O vacancy in the interfacial region between an amorphous Al2O3 film and the SnO(001) substrate, in the SnO, 2.7 Å away from interface 1 | r2SCAN+rVV10 (remark: one site in one model; shallow levels aren't counted; includes a wider rearrangement of the stack; a lower state of another sort isn't counted) | charge state stable throughout the band gap of SnO: 2 e